Simulation summary

1. tetragonal Ni2P2Tm (I4/mmm): PBEsol+U V/N 13.7 Å³/atom
2. Fr2AgGaF6 (Fm-3m), Pb substituting for Ga, 1 in 4: r²SCAN (remark: doubtful) ΔE_sub 2.93 eV
3. NaLi2AcP2 (P-3m1), neutral Li vacancy, 54-atom cell, from the pure elements: r²SCAN+rVV10 ΔE_f 1.91 eV
4. BaAu2GaAl (P4/nmm): HISS DOS near E_F (about ±0.2 eV) 0.477 states/eV per atom
5. Au4Sn2Bi3 (C2/m): PET-OMat-S (machine-learned potential) (remark: doubtful: it relaxed to a cell whose proportions differ from the given one's by over 8%) formation energy -0.06 eV atom⁻¹
6. tetragonal Al4Ca2PdZn3 (P-4m2), neutral Al-site vacancy (VAl) (site 1 of 3), 30-atom cell: r²SCAN DOS near E_F (about ±0.4 eV) 0.463 states/eV per atom
7. D019 Co3Mo (P63/mmc), Ge at the Co position (GeCo), 1 in 18: LDA DOS near E_F (about ±0.4 eV) 0.980 states/eV per atom, total spin magnetic moment of the cell 0.000 Bohr magnetons, largest local spin magnetic moment μ_spin 0.000 Bohr magnetons
8. ZrRuIrAl (F-43m), (110) surface, 6.6 Å film: HSEsol work function Φ 4.43 eV
9. orthorhombic Ir2Mo (Pnma), Pt at the Ir position (PtIr) (site 2 of 2), 1 in 16: HSE06 ΔE_sub 0.26 eV
10. Al5P4Sb (Cm), neutral P interstitial, 30-atom cell, from the pure elements: MACE-MPA-0 (machine-learned potential) ΔE_f 2.19 eV
11. triclinic CdPb3Se6Sn2 (P1), neutral Se-site vacancy (VSe) (next to 2 Cd, 2 Pb and 2 Sn), 24-atom cell, from the pure elements: PBEsol ΔE_f 2.07 eV
12. MgNi6Ge6 (P6/mmm), (10-11) surface, 7.6 Å film: PET-OMat-S (machine-learned potential) surface energy σ 1.04 J/m2